Calculated properties

We ran HSE06 on an Al atom occupying a Si lattice site neighboring a Be atom occupying a Si lattice site (AlSi–BeSi) in 4H-SiC (4H polytype, charge -1, spin 1, on the hexagonal site of Si and the hexagonal site of Si, about C1 symmetry) (remark: such values missed their lab check; the ground state is unsure; not corrected for spin contamination) and found that its spin-spin contribution to the zero-field splitting D is 2278 MHz and its magnitude of the zero-field splitting parameter E (spin-spin contribution only) is 315 MHz.